Computed values

According to r2SCAN, the Mg-Zr-Pt-Zn compound MgZr2Pt4Zn in No. 166 (R-3m order with 100% unlike pairs) has an electronic DOS in a window of about ±0.4 eV centered on the Fermi energy of 0.497 states/eV per atom.
At the HSE06 level, BaHfNb2O8 in P-3m1 shows a theoretical energy band gap of 6.0 eV.